Crystal; System; Functional; Remark; O 1s binding energy shift in the initial-state approximation, relative to the O mean in the pristine film [eV]; Initial-state O 1s core-level binding energy shift relative to the same atom in the defect-free structure [eV]
amorphous InGaZnO4 (cooled at 3 K/ps); "O atom (bonded to 1 In and 3 Zn; 3.36 Å from the defect) at an O vacancy holding two H (charge +2; as one H on metal and a hydroxyl; the missing O was bonded to 3 In and 1 Zn; nearest metals In at 2.1 Å, In at 2.1 Å, In at 2.6 Å, Zn at 2.7 Å and Ga at 3.2 Å)"; r2SCAN; "not checked against measurements; a learned potential made the glass; without the cell's charged background, about 0.2 eV higher per unit of positive charge; with the core hole its sign may differ"; 0.26; 0.31